DFT results

tetragonal Sn3 Sr1 Te4 [P4/mmm] by r2SCAN+rVV10 -> calculated electronic band gap 0.37 eV
RbS2 [I-42d] by r2SCAN+rVV10 shifted to the HSE06 gap -> refractive index perpendicular to the c axis at 589 nm 2.08, index of refraction along c at a wavelength of 589 nm 1.86
monoclinic K2 O6 Rh2 Sn1 [C2/m] by r2SCAN meta-GGA -> distance between the nearest rhodium and oxygen atoms 2.07 Å, distance between the nearest tin and oxygen atoms 2.09 Å, distance between the nearest potassium and oxygen atoms 2.64 Å
YNb2B6 [P6/mmm] by r2SCAN meta-GGA -> L* 76, a* coordinate in CIELAB color space -1, b* value 3, metric chroma C*_ab 3
monoclinic osmium disilicide [C2/m] by r2SCAN meta-GGA -> single-crystal elastic constant C11 494 GPa, single-crystal elastic constant C12 97.8 GPa, single-crystal elastic constant C13 135 GPa, single-crystal elastic constant C22 369 GPa, single-crystal elastic constant C23 114 GPa, single-crystal elastic constant C33 432 GPa
orthorhombic Ac2 I7 Rb1 [Cmmm] by r2SCAN+rVV10 -> distance between the nearest actinium and iodine atoms 3.23 Å, distance between the nearest rubidium and iodine atoms 4.32 Å
trigonal F6 K1 Na1 Sn1 [P312] by r2SCAN meta-GGA -> avg. Bader charge (K) 0.92 e, avg. Bader charge (Na) 0.91 e, avg. Bader charge (Sn) 2.83 e, avg. Bader charge (F) -0.78 e
hexagonal Ga3 Ir1 Y2 [P63/mmc] by r2SCAN meta-GGA -> distance between the nearest iridium and gallium atoms 2.66 Å, distance between the nearest yttrium and gallium atoms 3.03 Å